| formula | symmetry | case | theory | result |
|---|---|---|---|---|
| Ag2GaS3 | Cc | P substituting for S (site 3 of 3), 1 in 24 | LDA | electronic DOS in a window of about ±0.4 eV centered on the Fermi energy 0.522 states/eV per atom |
| CoNi2Zn | I4/mmm | Ir substituting for Co, 1 in 8 | r2SCAN | electronic DOS in a window of about ±0.4 eV centered on the Fermi energy 0.773 states/eV per atom; near-E$_F$ spin polarization -57.79 %; net magnetic moment of the simulation cell (spin only) 21.45 μ_B; maximum local spin moment 2.013 μ_B |
| GaAl$_3$PSb$_3$ | #160 | - | r2SCAN | electronic DOS in a window of about ±0.4 eV centered on the Fermi energy 0.048 states/eV per atom |
| Nb$_3$S$_4$ | #176 | F substituting for S (FS) (6-fold site), 1 of 16 replaced | GFN1-xTB (tight binding) | electronic DOS in a window of about ±0.4 eV centered on the Fermi energy 0.996 states/eV per atom |
| La$_3$Rh$_2$In$_3$ | #2 | neutral Rh monovacancy (VRh), 32-atom supercell | r²SCAN+SOC | electronic DOS in a window of about ±0.4 eV centered on the Fermi energy 0.574 states/eV per atom |
| CaLa3Se4 | Cmmm | - | PBEsol | electronic DOS in a window of about ±0.4 eV centered on the Fermi energy 0.515 states/eV per atom |
| Sr8Sn6SiGe | Fmm2 | - | BEEF-vdW | electronic DOS in a window of about ±0.4 eV centered on the Fermi energy 0.447 states/eV per atom |
| ZrSi | #15 | - | LDA | electronic DOS in a window of about ±0.4 eV centered on the Fermi energy 0.354 states/eV per atom |
| Ti$_2$TaAlC$_2$ | #164 | - | SCAN | electronic DOS in a window of about ±0.4 eV centered on the Fermi energy 0.327 states/eV per atom |
| Cr$_2$Mn$_3$Al | #123 | - | r2SCAN | electronic DOS in a window of about ±0.4 eV centered on the Fermi energy 0.642 states/eV per atom |
| Sc$_4$SnBiN$_2$ | #187 | - | HSE06 | electronic DOS in a window of about ±0.4 eV centered on the Fermi energy 0.372 states/eV per atom |
| Mg$_3$Sc$_{12}$Zr | #123 | Cd substituting for Sc (CdSc) (site 2 of 5), 1 of 24 replaced | r²SCAN+SOC | electronic DOS in a window of about ±0.4 eV centered on the Fermi energy 1.476 states/eV per atom |